Calculated properties

hexagonal lanthana (#164), Si(La)-Hᵢ, C1 geometry, q = -2
functional: r2SCAN
remark: the structure may be metastable in r2SCAN
average H–La bond length over 2 bonds to the defect H: 2.480 Å
average Si–O bond length over 2 bonds to the defect Si: 1.716 Å
total spin magnetic moment: 0 Bohr magnetons